the chalcopyrite CuAlTe2(110) surface (4.3-Å-thick slab) was studied in revPBE, where its ionization potential equals 5.2 eV.
The (110) surface of zinc-blende GaP (F-43m) (3.8 Å film) was studied in revPBE (remark: doubtful: it includes the strain energy of another functional's geometry), where its surface energy equals 0.5 J/m^2. Experimentally, it has a surface energy of 0.94 J/m² ((110) face, fracture energy, fracture experiments).
Within optB88-vdW, substitutional Pb on the Al site (next to 2 N) in In2Al2N3P (Pmm2, #25) (site fraction 1/8) is found to have a density of states within about 0.4 eV of the Fermi energy of 0.155 states/eV per atom.
Ta2NbN3 (P-62c, #190) was studied in PBEsol, where its a-axis lattice constant equals 5.185 Å and its length of lattice vector c equals 5.789 Å.
Within LDA, the (110) surface of B2 AlRu (Pm-3m) (4.2 Å film) is found to have a surface energy of 2.7 J/m^2.
Within PBE, the (100) surface of LaLuS3 (P21/m) (20.6 Å film) is found to have a computed minimum direct energy gap of 2.050 eV.
The (010) surface of Pb3GeSn2 (Imm2) (7.0 Å film) was studied in PBEsol+D3(BJ) (remark: doubtful: it includes the strain energy of another functional's geometry), where its surface energy equals 0.7 J/m^2.
Substitutional Cr on the W site in ordered W0.5Mo0.5Se2 (P-6m2, #187) (+2.4% biaxial strain in the (0001) plane, 1/4 doping) was studied in rev-vdW-DF2 (remark: doubtful), where its substitution energy E_sub equals 0.4 eV.
Within PBE, substitutional Cl on the N site in ZrMoN2 (P-6m2, #187) (site fraction 1/18) is found to have a substitution energy E_sub of 3.4 eV.
Within optB88-vdW, the InScO3(001) surface (C2/m, #12) (6.6-Å-thick slab) is found to have a computed energy gap of 2.7 eV.
Substitutional Bi on the Si site (next to 8 Ni and 3 Pt) in Pt3Ni5Si4 (P3m1, #156) (25% Bi substitution) was studied in PW91, where its density of states within about 0.4 eV of the Fermi energy equals 0.448 states/eV per atom.
the fcc Co(001) surface (15.6-Å-thick slab) was studied in rev-vdW-DF2 (remark: doubtful: it includes the strain energy of another functional's geometry), where its surface energy equals 2.9 J/m^2. When Co (Fm-3m) is measured, the mean surface energy is 2.282 J/m² (high temperature, near melting point).
A (0001)-cut slab of CoCu2 (approx. thickness: 13 Å, orientation: {111} (parent cubic basis), substitution: Au for outermost Cu) was studied in rVV10, where its density of states within about 0.2 eV of the Fermi energy equals 0.912 states/eV per atom, its spin polarization near EF equals -64.61 % and its largest single-site spin moment (m_max) equals 1.671 Bohr magnetons.
Within PBE, a neutral missing P atom in GaAlPSb (R3m, #160) (28-site supercell, all Δμ = 0 relative to the elemental phases) is found to have a ΔEf of 2.5 eV.
The (11-20) surface of InAlAsSb (P3m1) (8.6 Å film) was studied in PBEsol, where its ionization potential equals 5.1 eV.
Within PBEsol, the bcc W(110) surface (6.7-Å-thick slab) is found to have a density of states within about 0.2 eV of the Fermi energy of 0.891 states/eV per atom.
Within PET-MAD-S 1.6 (machine-learned potential), a neutral Ta-on-Ge antisite in TaGe2 (P3212) (27-atom cell, Ge-rich) is found to have a ΔEf of 1.6 eV.
Within PBE, MnS2 (Pa-3, #205) is found to have an a-axis lattice constant of 5.520 Å, a crystal density of 4.703 g/cc, an average nearest-neighbor distance ⟨dNN⟩ of 2.283 Å and a closest atom–atom distance of 2.274 Å. Experimentally, MnS2 (hauerite, Pa-3) has a density of 3.46 g/cm³ (from specific gravity).
Within GLLB-SC, SnGe2Se2Te (P3m1) (remark: doubtful) is found to have a harmonic average of the effective mass of holes over crystal directions of 0.163 mₑ.
Substitutional Sb on the Sn site in SnCSi6 (R3m, #160) (site fraction 1/4) was studied in LDA (remark: doubtful: it includes the strain energy of another functional's geometry), where its substitution energy E_sub equals 0.3 eV.
the Sc2CuGeN4(11-20) surface (P-6m2, #187) (6.8-Å-thick slab) was studied in PBEsol, where its E_vac − E_CBM equals 3.8 eV.
Within PET-OMat-S (machine-learned potential), substitutional Nb on the Mo site in MoReS2Te2 (Imm2, #44) (site fraction 1/4) is found to have a substitution energy E_sub of -0.2 eV.
ordered Al0.5In0.5N (P-4m2, #115) was studied in r²SCAN+D4, where its ΔE_mix vs. F-43m InN and F-43m AlN equals 63.47 meV atom⁻¹.
Within PBEsol, substitutional P on the As site (site 2 of 4) in Ga3Al2As4Sb (Cm, #8) (site fraction 1/12) is found to have a substitution energy E_sub of -0.1 eV.
Within PBE+D3(BJ), a two-dimensional crystal of SnPtS4 (P2/m, #10) (1 ML) is found to have a cleavage energy Ecl of 0.4 J/m^2.
Within vdW-DF-C09, alpha-NiS (P63/mmc) is found to have an E_form of -0.5 eV per atom. In the lab, NiS (P63/mmc) shows a formation enthalpy of -92.8 kJ/mol (NiAs type, 298 K).
Within PBEsol, Bi substituting for Nb (site 1 of 5) in Ta3Nb5N8 (Pm) (1 in 10) is found to have an a-axis lattice constant of 5.166 Å, a b of 5.584 Å, a length of lattice vector c of 5.958 Å, an avg. dopant–NN distance (6 neighbors) of 2.394 Å and a per-atom volume change ΔV/V0 of 2.891 %.
Cs6O2ICl (P-6m2) was studied in PBE (remark: doubtful), where its harmonic average of the effective mass of holes over crystal directions equals 3.504 mₑ.
Substitutional P on the C site in TiNbC2 (R-3m, #166) (site fraction 1/14) was studied in TPSS, where its density of states within about 0.4 eV of the Fermi energy equals 0.336 states/eV per atom.
W4Ag (Fmmm, #69) was studied in PBE, where its E_form equals 0.3 eV per atom.
Substitutional Ti on the Mn site in MnGaGe (P4/nmm, #129) (25% Ti substitution) was studied in TPSS, where its density of states within about 0.4 eV of the Fermi energy equals 0.405 states/eV per atom, its spin polarization near EF equals 20.57 %, its total spin magnetic moment of the cell equals 6.664 Bohr magnetons and its largest single-site spin moment (m_max) equals 2.466 Bohr magnetons.
Within PBE, the Tl(0001) surface (P63/mmc, #194) (13.9-Å-thick slab) is found to have a surface energy of 0.3 J/m^2. Measurements on Tl (phase not stated) find a mean surface energy of 0.562 J/m² (545 K, in vacuum or argon).